Computed values

Task: estimate the optB88-vdW//rev-vdW-DF2 result for the dissociation of CH₃CH₂CH₂CH₂* into CH₃CH₂CH₂CH* and H* on the Si-terminated TiSi(210) surface (lattice parameters b < c < a) (remark: the same calculation in rev-vdW-DF2 missed its lab check; the barrier may be too low, as DFT didn't follow the whole path).
Answer: forward activation barrier from the adsorbed reactant 0.78 eV

Task: estimate the r2SCAN ΔSCF result for an O atom (neighbours Ga at 1.85 Å (which has 4 O), Ga at 1.91 Å (5 O), Ga at 2.00 Å (5 O)) in a-GaZnO (Ga:Zn = 5:1) (no defects, quench #4) (remark: not checked against measurements; a learned potential made the glass).
Answer: XPS chemical shift ΔEb of the O 1s level relative to its mean in the defect-free film -0.23 eV

Task: estimate the PBEsol on r2SCAN geometries result for the Al PKA in cubic AlAs (space group F-43m, no. 216) (primary knock-on atom with 4 bonds to As, given 22.6 eV of kinetic energy along [-1 -0.72 0.65], 11° from head-on with a bonded neighbor, aimed 0.5 Å wide of the As atom 2.4 Å ahead, one 144-atom simulation at 0 K) (remark: not checked against measurements).
Answer: E_stored (relaxed defect configuration) 6.65 eV

Q: What does optB88-vdW//rev-vdW-DF2 give for the splitting of surface-bound SiH₃Cl into adsorbed SiH₃ and one chlorine adatom on the silicon-terminated (110) face of Mo₃Si precovered with 5.9 iodine atoms per square nanometer (slab area 1.35 × 10⁻¹⁴ cm² per cell) (remark: the same calculation in rev-vdW-DF2 missed its lab check on clean surfaces' barriers; it binds differently on the clean surface)?
A: The change in transition-state energy from the clean surface, with both energies relative to the gas is 2.39 eV.

Q: What does harmonic transition-state theory on optB88-vdW//rev-vdW-DF2 give for the reaction Hf(CH3)2Cp2* + H* → Hf(CH3)2(Cp)* + CpH* on Hf/N-terminated HfN(100) (remark: the same calculation in rev-vdW-DF2 missed its lab check on barriers; the saddle is only one stage's, and another may be higher; DFT didn't follow the whole path)?
A: The log10 of the site-normalized backward rate constant in s⁻¹ at unit coverages, 300 °C is -9.2.

Q: What does r²SCAN give for the C–La complex (C(O)–La(Hf)) in monoclinic HfO₂ (space group P2₁/c, no. 14) (charge +3, at a 3-fold site of O, C1 symmetry, local vibrational mode: the highest of 3, mainly a stretch of O-C) (remark: its lab check passed, but had no case like this)?
A: The harmonic isotope shift ν(¹³C) − ν(¹²C) for substitution of the defect C atom is -31.1 cm-1 and the harmonic isotopic shift on replacing ¹⁶O with ¹⁸O at a site 1.30 Å from the defect's C is -24.8 cm-1.

Task: estimate the HSE result for a substitutional H impurity at the Se site (H(Se)) in tetragonal MgZnSe₂ (space group P-4m2, no. 115) (alloy with an ordered atomic arrangement) (remark: this method missed its lab check).
Answer: maximum stable charge state 1 e and lowest thermodynamically stable charge state -1 e

Task: estimate the r²SCAN result for cubic Ru (space group Fm-3m, no. 225) (relaxed [111] tensile loading at a fixed hydrostatic pressure of 8 GPa, with the pressurized crystal as the stress and strain reference) (remark: past the first instability in r2SCAN).
Answer: enthalpy per atom at 20% tensile strain relative to zero strain 654.9 meV/atom, enthalpy per atom at 22.5% tensile strain relative to zero strain 768.8 meV/atom and enthalpy per atom at 25% tensile strain relative to zero strain 879.7 meV/atom

Task: estimate the HSE06-D3(BJ) on r2SCAN+rVV10 geometries result for a bilayer of MoSiGeN4 (N-Ge-N-Mo-N-Si-N from the bottom) on MoSi2N4 in AbBcBbA CbBaBbC stacking (stacking sequence read from the bottom up, capital letters denote anions, lattice-matched by strain) (remark: not checked against measurements).
Answer: electrostatic potential offset between vacuum plateaus (top minus bottom) 575.4 mV

Q: What does RPBE on rescaled r2SCAN geometries give for a suspended (101)-oriented film, 0.83 nm in thickness, of tetragonal Al₃Zr (space group I4/mmm, no. 139) (D0_23, 17 layers, both faces aluminum-terminated, cutting plane 0.49 Å above the next aluminum layer)?
A: The density of states at the Fermi level is 0.647 states/(eV atom).

Q: What does r2SCAN+rVV10 give for a S monomer on bare InP(110) (remark: probably depends on the cell's size)?
A: The shortest distance to an P atom at the most stable adsorption site is 2.07 angstrom, the zad − z_top(clean) at the lowest-energy site is 0.87 angstrom, the Bader charge at the preferred adsorption site is -0.76 e and the magnitude of the Hirshfeld atomic spin population N↑ − N↓ of the adatom at the minimum-energy site is 0.00 μ_B.

Q: What does DD-r2SCAN give for a Ga vacancy defect (Vac(Ga)) in GaP (net magnetization 1 μB (q = -2), 0 μB (q = -3)) (remark: such barriers missed their lab check, and real ones can be far lower)?
A: The Eb (Marcus), electron capture, q = -2 is 0.81 eV and the nonradiative hole capture barrier in the Marcus approximation, charge state -3 before capture is 0.86 eV.

Q: What does r2SCAN+rVV10//rev-vdW-DF2 give for the dissociation of Al(Me-amd)(CH₃)* into Al(Me-amd)* and CH₃* on Al/Ru-terminated RuAl(110) (Me-amd: N,N'-dimethylacetamidinate) (remark: this method puts whole depositions too far uphill; the slab's lower magnetic state isn't used)?
A: The reaction energy with each species adsorbed separately is -0.07 eV.

Task: estimate the LAK on r2SCAN geometries result for an O atom (bonded to 1 In, 1 Ga and 1 Zn; 3.69 Å from the defect) at interstitial H (charge +1; as a hydroxyl; nearest metals Ga at 2.4 Å, In at 2.8 Å, Ga at 2.8 Å, Ga at 3.0 Å and In at 3.1 Å) in amorphous In-Ga-Zn-O (In:Ga:Zn = 1:4:1) (remark: such values missed their lab check; a learned potential made the glass).
Answer: C_Q(¹⁷O) 5.69 MHz

Q: What does PW6B95-D3(BJ)//ωB97X-D3(BJ) give for the reactant complex of the gas-phase oxidative addition IrCp + H2O → IrHCp(OH) (triplet) (remark: not checked against measurements; strong spin-orbit coupling is left out)?
A: The H_rel (298 K, separated reactants as zero) is -87.9 kJ/mol.

Task: estimate the r²SCAN result for diffusion of interstitial Ga in hexagonal MoP (space group P-6m2, no. 187).
Answer: gallium Bader net charge in the minimum-energy state 0.16 e, local magnetic moment on Ga in the most stable configuration 0 μ_B, defect-induced volume change upon relaxation, lowest-energy state 16.7 Å³, nearest gallium-phosphorus separation in the lowest-energy state 2.16 angstrom and nearest gallium-molybdenum separation in the lowest-energy state 2.52 angstrom

Task: estimate the HSE result for B on C's site near the interface of SiO2 on the polar faces of 4H-SiC (1.3 Å into the 4H-SiC from interface 1, the Si face, (0001), of 4H-SiC against SiO2, at a site bonded to 4 Si) (remark: one site in one model; this method missed its lab check).
Answer: isotropic part of the 11B hyperfine tensor at the atom with the largest spin, charge state 0 6.3 MHz

Task: estimate the ωB97M-V/C-PCM//B3LYP-D4 result for Ge–N bond scission by HF(aq) in the GeF₃-NH₂ cluster model of an oxidized Ge nitride surface (associative attack at 1 molar etchant, with 3 more water molecules included explicitly) (remark: this method missed its lab check).
Answer: ΔG of the reactant complex vs. separated reactants (25 °C) 35.2 kJ/mol, Gibbs free energy of the first intermediate (adduct) relative to the separated reactants at 25 °C -14.4 kJ/mol, Gibbs free energy of TS2 (2 H transfers) relative to the separated reactants at 25 °C -11.9 kJ/mol, G(INT2, adduct) − G(separated reactants) at 25 °C -48.9 kJ/mol, Gibbs energy of the third activated complex (Ge-O bond forming) minus the summed Gibbs energies of the individual reactants at 25 °C -39.7 kJ/mol and Gibbs free energy change for forming the third intermediate (adduct) from the isolated reactants at 25 °C -102.0 kJ/mol

Task: estimate the optB86b-vdW on r2SCAN geometries result for vacancy-mediated Mg diffusion in hexagonal V₂AlC (space group P6₃/mmc, no. 194) (substitutional on the Al site, paired with V_Al) (remark: not checked against measurements; activation energies built on it missed their lab check).
Answer: migration barrier within the (001) plane 0.82 eV and peak energy of the highest impurity–vacancy exchange step, measured from the most strongly bound impurity–vacancy pair 0.78 eV

Q: What does TASK on r2SCAN+rVV10 geometries give for an MFM capacitor at V = 0 (film: Pca21 Hf₀.₅Zr₀.₅O₂ (001), both electrodes: Mo (110)) (8 cation planes thick, ordered alloy, bcc Mo strained to fit the film, abrupt single-domain model, polarization counted from cubic fluorite, with Mo in place of all the outermost cations and 1 O added for each outermost cation at its top interface, at the top electrode) (remark: the same calculation in r2SCAN+rVV10 missed its lab check; sensitive to spin; includes any change in the interface's bonding)?
A: The ΔφBn on switching P from pointing toward the electrode to pointing away from it is 0.38 eV.

Task: estimate the r²SCAN result for the F–vacancy complex in hexagonal Zr (space group P6₃/mmc, no. 194) (equilibrated vacancies, P_HF = P_H₂ = 1 bar, provided no compound phase forms) (remark: not checked against measurements).
Answer: log₁₀ ceq (dissolved F atoms per host atom, T = 100 °C) -7.2, log₁₀ ceq (dissolved F atoms per host atom, T = 400 °C) -5.6 and log₁₀ ceq (dissolved F atoms per host atom, T = 800 °C) -4.8

Q: What does r²SCAN give for a substitutional vanadium impurity at the Al site in rhombohedral LaAlO₃ (net magnetization 0 μB (q = +2), 1 μB (q = +1))?
A: The mass-weighted displacement ΔQ between charge states +2 and +1 is 1.67 amu^½ Å and the ΔR_max between charge states +2 and +1 is 0.08 angstrom.

Task: estimate the binary-encounter-Bethe (BEB) theory on G0W0 levels//ωB97X-D3(BJ) result for gaseous WO2 (name: tungsten dioxide) (remark: not checked against measurements; spin-contaminated).
Answer: total electron-impact ionization cross section Q_ion(70 eV) 8.17 Å², total electron-impact ionization cross section Q_ion(100 eV) 8.12 Å², total electron-impact ionization cross section Q_ion(200 eV) 6.73 Å², total electron-impact ionization cross section Q_ion(500 eV) 4.12 Å² and total electron-impact ionization cross section Q_ion(1000 eV) 2.54 Å²

Task: estimate the r2SCAN on r2SCAN+rVV10 geometries result for a C atom (in C2H6N; bonded to 3 H and N; one of 2 alike) of the adsorbed product of the step Ta(NMe2)5 → Ta(NMe2)4* + NMe2* on bare (111)-oriented copper surface (surface coverage 1.14 nm⁻²) (remark: the product may have lower forms; the hole is probably overscreened in this small cell).
Answer: final-state Bader charge of C, including the core-hole charge -0.78 e and ΔN_Bader of the adsorbate (core-hole state minus ground state, overestimates charge transfer) 0.58